Within r2SCAN, Sc5NiZn4 [P4/mmm] is found to have a ⟨q_Bader⟩(Sc) of 1.46 e, a ⟨q_Bader⟩(Ni) of -1.67 e and a ⟨q_Bader⟩(Zn) of -1.40 e.

AgBi2Se4 [C2/m, No. 12] was studied in r2SCAN+rVV10, where its ⟨q_Bader⟩(Ag) equals 0.42 e, its ⟨q_Bader⟩(Bi) equals 1.09 e and its ⟨q_Bader⟩(Se) equals -0.65 e.

Within r2SCAN, Na2Tl2MnO6 [C2/m, No. 12] is found to have a ⟨q_Bader⟩(Na) of 0.88 e, a ⟨q_Bader⟩(Tl) of 1.53 e, a ⟨q_Bader⟩(Mn) of 1.98 e and a ⟨q_Bader⟩(O) of -1.13 e.

Within r2SCAN, ordered Nb7W0.5Mo0.5 [Cmmm, No. 65] is found to have a ⟨q_Bader⟩(Nb) of 0.12 e, a ⟨q_Bader⟩(W) of -0.98 e and a ⟨q_Bader⟩(Mo) of -0.65 e.

Within r2SCAN+U, monoclinic CoV2O6 is found to have a ⟨q_Bader⟩(Co) of 1.52 e, a ⟨q_Bader⟩(V) of 2.33 e and a ⟨q_Bader⟩(O) of -1.03 e.

Within r2SCAN+rVV10, CeY2In3Te6 [C2/m, No. 12] is found to have a ⟨q_Bader⟩(Ce) of 1.66 e, a ⟨q_Bader⟩(Y) of 1.83 e, a ⟨q_Bader⟩(In) of 0.56 e and a ⟨q_Bader⟩(Te) of -1.17 e.

Within r2SCAN, LaIr4Ge6 [I-42m, No. 121] is found to have a ⟨q_Bader⟩(La) of 1.65 e, a ⟨q_Bader⟩(Ir) of -0.91 e and a ⟨q_Bader⟩(Ge) of 0.33 e.

Ti9C2N4 [P-3c1, No. 165] was studied in r2SCAN, where its ⟨q_Bader⟩(Ti) equals 1.35 e, its ⟨q_Bader⟩(C) equals -2.20 e and its ⟨q_Bader⟩(N) equals -1.93 e.

AsSBr [P21/c, No. 14] was studied in r2SCAN+rVV10, where its ⟨q_Bader⟩(As) equals 0.94 e, its ⟨q_Bader⟩(S) equals -0.55 e and its ⟨q_Bader⟩(Br) equals -0.39 e.

Within r2SCAN+rVV10, BaAu2Te2 [Pnma, No. 62] is found to have a ⟨q_Bader⟩(Ba) of 1.41 e, a ⟨q_Bader⟩(Au) of -0.37 e and a ⟨q_Bader⟩(Te) of -0.34 e.

Pd25Ge9 [P-3, No. 147] was studied in r2SCAN, where its ⟨q_Bader⟩(Pd) equals -0.18 e and its ⟨q_Bader⟩(Ge) equals 0.50 e.

Within r2SCAN, SmAlO3 perovskite is found to have a ⟨q_Bader⟩(Sm) of 2.19 e, a ⟨q_Bader⟩(Al) of 2.59 e and a ⟨q_Bader⟩(O) of -1.60 e.